We ran r2SCAN+rVV10 on Ge replacing Al in CoAl2S4 (#141) (substituted fraction x = 1/8) (remark: not the ground state) and found that its calculated gap between filled and empty levels is 0.000 eV.
When C replacing N (site 4 of 4) in Ta4Nb3N7 (#187) (3.57% C substitution) is calculated with HSEsol, the calculated gap between filled and empty levels is 0.000 eV.
When a neutral vacant Ga site (next to 1 As and 3 P) in In2Ga4P3As3 (#1) (24-atom simulation cell) is calculated with DFT-HSE06, the calculated gap between filled and empty levels is 0.000 eV.
When Cl substituting for O in ScInO3 (R-3) (16.7% Cl) is calculated with DFT-HSE06, the calculated gap between filled and empty levels is 0.000 eV.
We ran rMS-RPBEl on SnPt2S2Se4 (P3m1) and found that its calculated gap between filled and empty levels is 0.000 eV.
When Cu replacing Hg (site 2 of 2) in MgCdHgS3 (#156) (substituted fraction x = 1/6) is calculated with DFT-HSE06, the calculated gap between filled and empty levels is 0.000 eV.
We ran r2SCAN+D3(BJ) on In replacing Hf in HfTiSe4 (#164) (substituted fraction x = 1/6) and found that its calculated gap between filled and empty levels is 0.000 eV.
When P replacing B in Sc2Rh5AlB2 (#127) (substituted fraction x = 1/8) is calculated with DFT-HSE06, the calculated gap between filled and empty levels is 0.000 eV.
We ran vdW-DF-cx on AgSbS (Pnma) and found that its calculated gap between filled and empty levels is 0.026 eV.
When a neutral vacant As site in InGa3AsSb3 (#25) (32-atom simulation cell) is calculated with DFT-HSE06, the calculated gap between filled and empty levels is 0.000 eV.
When Li substituting for Cu in Cu2HgSnTe4 (I-42m) (25% Li) is calculated with PBEsol+D3, the calculated gap between filled and empty levels is 0.000 eV.
When a neutral vacant Ge site (site 2 of 7) in Sn6Ge7Si3 (#6) (32-atom simulation cell) is calculated with SCAN, the calculated gap between filled and empty levels is 0.000 eV.